First-principles data

Q: What does harmonic transition-state theory on optB88-vdW//rev-vdW-DF2 give for the reaction Rh(acac)(CO)2* → Rh(acac)(CO)* + CO* on Rh(211) precovered with 1.7 acac per nm² (1.78 nm² cell, acac: acetylacetonate) (remark: the same calculation in rev-vdW-DF2 missed its lab check on clean surfaces' barriers; may be too fast, as any rise to the separated fragments isn't counted)?
A: The log10 of the forward rate constant in s⁻¹ at 200 °C is 6.8, the log10 of the forward rate constant in s⁻¹ at 300 °C is 7.7 and the log10 of the forward rate constant in s⁻¹ at 400 °C is 8.4.

Task: estimate the transition-state theory with Eckart tunneling on ωB97M-V//ωB97X-D3(BJ) result for the gas-phase protolysis Pt(CH3)(NH2)2Cp + NH3 → Pt(NH2)3Cp + CH4 (remark: this method missed its lab check on rates).
Answer: decadic logarithm of the fraction of reactive collisions in the infinite-pressure limit at 100 °C -28.4, decadic logarithm of the fraction of reactive collisions in the infinite-pressure limit at 200 °C -23.5, decadic logarithm of the fraction of reactive collisions in the infinite-pressure limit at 300 °C -20.2 and decadic logarithm of the fraction of reactive collisions in the infinite-pressure limit at 400 °C -17.9

Q: What does r2SCAN meta-GGA give for Ge (Fd-3m) with Be on 0.781% of the Ge sites (3.4×10²⁰ cm⁻³) (periodic array of neutral dopants, at the undoped r2SCAN lattice, no spin-orbit coupling, conduction band edge taken at L) (remark: the same calculation in HSE06 missed its lab check)?
A: The shift of the absorption edge to higher energy is 0.603 eV, the optical effective mass of the valence-band holes is 0.290 m_e and the unscreened plasma frequency is 1.80 eV.

Q: What does optB88-vdW on rev-vdW-DF2 geometries give for an ordered monolayer of the carboxylic acid C12H25NO2 (R-COOH → RCOO* + ½ H2, R = 11-aminoundecyl) on clean Ru(0001) single-crystal surface (remark: this kind of calculation missed its lab check)?
A: The most stable coverage by energy per molecule (among 3.97, 4.54 and 5.29) is 4.54 molecules/nm².

Task: estimate the optB86b-vdW on r2SCAN geometries result for Au migration by the vacancy mechanism in NbSi2 [P6222] (on Si's site, paired with a vacancy of Si, rich limits set by the pure elements or spontaneous vacancies, ignoring other compounds) (remark: the same calculation in r2SCAN missed its lab check; diffusion in real samples may be far faster).
Answer: Nb-rich activation energy for diffusion via equilibrium vacancies 2.25 eV and Si-rich activation energy for diffusion via equilibrium vacancies 3.05 eV

Q: What does ωB97X-D3(BJ) give for the gas-phase ligand exchange GaH2(CH3) + SiH4 → GaH3 + SiH3CH3?
A: The entropy of activation at 298 K and 1 bar (singlet pathway, from separated reactants) is -152.4 J/(mol K) and the vibrational zero-point component of Δ‡H on the singlet PES referenced to the separated reactants is 13.0 kJ/mol.

Q: What does HISS give for interstitial hydrogen near the interface between SiO2 and Si(111) (2.0 Å from interface 1 on the amorphous SiO2 side, Fermi level at the Si VBM, H2 molecules as reference, 1 O neighbours (q = +1), 1 Si neighbours (q = -1)) (remark: one site in one model; not checked against measurements)?
A: The E_form(q = +1) is 0.42 eV.

Task: estimate the HISS result for the point defect P_{Al} in AlN (spin state with total moment 1 μB for defect charge -3 and 0 μB for defect charge -4) (remark: one charge is never the lowest (negative U); an unsure charge correction; such barriers missed their lab check, and real ones can be far lower).
Answer: height of the crossing point above the initial-state minimum in the configuration coordinate diagram, electron capture at q = -3 0.03 eV and nonradiative electron capture barrier in the Marcus approximation, charge state -3 before capture 0.02 eV

Task: estimate the rev-vdW-DF2 result for solid Os(C11H17)(C7H5F6) (C11H17 has SMILES CCc1c(C)c(C)[c-](C)c1C, C7H5F6 has SMILES C=C(C=C([CH2-])C(F)(F)F)C(F)(F)F) (molecular crystal, s.g. P21, 2 f.u. per primitive cell, hypothetical, ruthenium-analogue packing) (remark: this method missed its lab check on differences between like compounds; this functional's sublimation energies depend on the pseudopotentials).
Answer: electronic energy change on sublimation (no vibrational terms) 111.8 kJ/mol, approximate solid-to-gas enthalpy change at 298 K (static energy change − 2RT) 106.9 kJ/mol, cohesive energy of the crystal relative to unrelaxed molecules 119.8 kJ/mol and energy change on relaxing an isolated molecule from its crystal geometry -8.0 kJ/mol

Q: What does ωB97M-V//ωB97X-D3(BJ) give for the gas-phase ion-pair formation e⁻ + LaH(iPr)2 → La(iPr)2⁺ + H⁻ + e⁻ (remark: not checked against measurements)?
A: The thermodynamic threshold energy at 0 K is 6.60 eV.

Q: What does optB88-vdW//rev-vdW-DF2 give for Al(CH3)ClI* → Al(CH3)I* + Cl* on the Al-terminated D0₂₃ ZrAl3(110) surface (remark: this method puts whole depositions too far uphill)?
A: The energy change of the surface reaction, each species adsorbed on its own is -0.01 eV.

Q: What does LC-ωPBE-D3(BJ)/SMD//B3LYP-D4 give for the aqueous cleavage of the Si-N bond of Si(OSiH3)2(NH2)-NHSiH3 (a cluster model of silicon oxynitride) by H2PO4⁻ (3 further explicit waters, etchant at 1 mol/L, associative path) (remark: this method missed its lab check; probably overstates the barrier, as another protonated group would leave first; ωB97M-V's Si-N barriers are far below those from measured etch rates)?
A: The overall free-energy barrier ΔG‡ (25 °C, largest climb from the reactants or any earlier minimum) is 47.7 kJ/mol and the log10 k (Eyring, per bond, k in s⁻¹, 25 °C, 1 M etchant) is 4.4.

Task: estimate the DD-r2SCAN result for F on N's site next to Ge on Ga's site in wurtzite GaN [P63mc] (in its lowest form at each charge) (remark: the pair may not be bound; not checked against measurements).
Answer: relaxation volume of the defect with charge +3, electron chemical potential at the VBM 8.2 Å^3, relaxation volume (charge state +3, electron reservoir at the CBM) 26.3 Å^3, formation energy shift per percent of tensile biaxial (001) strain, q = +3, at E_F = E_V -260 meV/%, lowest slope of formation energy vs. tensile strain among defect orientations, uniaxial stress along [100], charge +3, Fermi level at the valence band maximum -90 meV/% and formation energy change per unit tensile strain under [100] uniaxial stress, highest value over orientations, q = +3, E_F at the valence band maximum -83 meV/%

Task: estimate the LAK on r2SCAN geometries result for an amorphous mixed oxide of indium, gallium and zinc in the atomic proportions 4:1:1 (defects: none) (remark: such values missed their lab check, which had only other elements; a learned potential made the glass).
Answer: ¹¹⁵In C_Q magnitude averaged over sites and over 7 quenched models 197 MHz, average magnitude of the ¹¹⁵In quadrupole coupling constant C_Q, lowest of 7 melt-quenched structures 182 MHz, ¹¹⁵In NMR quadrupolar coupling C_Q (mean absolute value, maximum over 7 melt-quench models) 211 MHz and 1σ spread of the average magnitude of the ¹¹⁵In nuclear quadrupole coupling constant (C_Q) over 7 quenched structures 10 MHz

Task: estimate the r2SCAN meta-GGA result for an O atom (bonded to 2 Ga and 1 Zn; 2.77 Å from the defect) at interstitial H (charge -1; as H on metal; nearest metals Zn at 1.7 Å, Zn at 1.7 Å, Ga at 2.6 Å, Ga at 3.0 Å and Zn at 3.4 Å) in amorphous Ga-Zn oxide (Ga:Zn = 1:1) (remark: not checked against measurements; a learned potential made the glass; the structure isn't a minimum in HSE06; usually not the lowest form at this charge; without the cell's charged background, about 0.2 eV higher per unit of positive charge; with the core hole its sign may differ).
Answer: O 1s XPS binding energy shift (initial-state approximation) referenced to the mean of all O sites in the defect-free film 0.23 eV and initial-state contribution to the O 1s binding energy shift, referenced to the same atom with no defect present 0.02 eV

Q: What does r2SCAN on HSE06 geometries give for the Si_{Hf}–S_{O} center in baddeleyite-type HfO2 (charge -1, spin 1/2, on the O site with 4 Hf at a mean 2.20 Å, about C1 symmetry, nucleus: O with 1 Si at 1.70 Å and 2 Hf at 2.12 to 2.13 Å, 1.7 Å from the atom with the most spin) (remark: this charge is never the stable one; in a test radical the isotropic part was over 25% off the all-electron value)?
A: The ¹⁷O Fermi contact term is -57.3 MHz and the ¹⁷O anisotropic HFCC A_aniso (A∥ = A_iso + 2A_aniso) is -6.75 MHz.